Computed values

According to HSE06 hybrid DFT, a two-dimensional (2D) nanosheet of ordered InSe0.5S0.5 (double layer, interlayer rotation 180°, Se at the In top site) (remark: doubtful) has an ionisation energy of 6.50 eV. According to vdW-DF-cx, a two-dimensional (2D) nanosheet of manganese bismuth telluride (MnBi2Te4) (bilayer, 0° twist, Te atop Bi) has an ionisation energy of 4.55 eV. According to r2SCAN meta-GGA, a sheet of ZrAsBr (two layers, turned 180°, As over As) (remark: doubtful) has an ionisation energy of 4.56 eV. According to PBE+D3(BJ), a two-dimensional (2D) nanosheet of BiSbTe3 (double layer, interlayer rotation 180°, Te at the Bi top site) (remark: doubtful) has an ionisation energy of 4.89 eV. At the HSE06+D3(BJ) level, a two-dimensional (2D) nanosheet of BiSbSe3 (bilayer, 0° twist, Se atop Sb) (remark: doubtful) shows an ionisation energy of 5.61 eV. At the r2SCAN meta-GGA level, a sheet of MoSeTe (remark: doubtful) shows an ionisation energy of 5.68 eV. At the DFT (PBEsol) level, a two-dimensional (2D) nanosheet of CoCl2 (cobaltous chloride) (bilayer, 180° twist, Cl above subsurface Cl) shows an ionisation energy of 5.74 eV. At the RPBE level, a two-dimensional (2D) nanosheet of PtSSe (remark: doubtful) shows an ionisation energy of 5.52 eV. According to HSE06@PBE, a two-dimensional (2D) nanosheet of MoTe2 (molybdenum(IV) telluride) (parallel-stacked bilayer, Te on top of Te) has an ionisation energy of 4.95 eV. At the HSEsol level, a two-dimensional (2D) nanosheet of CdBr2 (cadmium dibromide) shows an ionisation energy of 8.09 eV. At the PBE+D3(BJ) level, a two-dimensional (2D) nanosheet of PtSe2 (platinum(IV) selenide) (bilayer, 0° twist, Se over deeper-lying Se) shows an ionisation energy of 4.79 eV. According to PBEsol+D4, a two-dimensional (2D) nanosheet of ordered In0.5Ga0.5Te (bilayer, 180° twist, Te on top of Te) (remark: doubtful) has an ionisation energy of 5.03 eV. At the PBE+D3 level, a two-dimensional (2D) nanosheet of BiSbSTe2 (bilayer, 180° twist, Te on top of Te) (remark: doubtful) shows an ionisation energy of 4.94 eV. At the DFT-LDA level, a two-dimensional (2D) nanosheet of InTe (indium(II) telluride) shows an ionisation energy of 5.62 eV. At the HSEsol level, a two-dimensional (2D) nanosheet of ZrSSe (double layer, interlayer rotation 180°, S at the Se top site) (remark: doubtful) shows an ionisation energy of 6.34 eV. At the PBE0@PBE level, a sheet of HfSSe (two layers, parallel, S over S) (remark: doubtful) shows an ionisation energy of 6.54 eV. At the DFT-LDA level, a two-dimensional (2D) nanosheet of CdF2 (cadmium difluoride) (bilayer, 180° twist, F on top of F) shows an ionisation energy of 9.18 eV. At the HSE06@PBE level, a sheet of PtS2 shows an ionisation energy of 6.99 eV. According to DFT-LDA, a two-dimensional (2D) nanosheet of GeBiSbTe4 (bilayer, 0° twist, Te atop Ge) (remark: doubtful) has an ionisation energy of 5.46 eV. According to HSE06@PBE, a sheet of CdCl2 has an ionisation energy of 8.92 eV. At the PBE+D3(BJ) level, a two-dimensional (2D) nanosheet of Bi2Se2Te (bilayer, 180° twist, Se on top of Se) shows an ionisation energy of 5.65 eV. According to rev-vdW-DF2, a sheet of HgGeSe2 (remark: doubtful) has an ionisation energy of 5.63 eV. At the r²SCAN+D3(BJ) level, a two-dimensional (2D) nanosheet of Sb2Se2Te (bilayer, 0° twist, Se atop Te) shows an ionisation energy of 5.36 eV. According to r2SCAN meta-GGA, a two-dimensional (2D) nanosheet of SnSe2 (stannic selenide) (parallel-stacked bilayer, Se on top of Se) has an ionisation energy of 6.25 eV.